Calculated properties

compound, symmetry, case, theory, result
Au3AsSe3, R3c, on the lattice of Ag3AsSe3, r²SCAN, average distance from each atom to its closest neighbor 2.437 Å; mean distance d_avg of the 3 nearest atoms from the Au site 2.765 Å
zirconium monotelluride, Fm-3m, -, rMS-RPBEl, E_form -0.52 eV per atom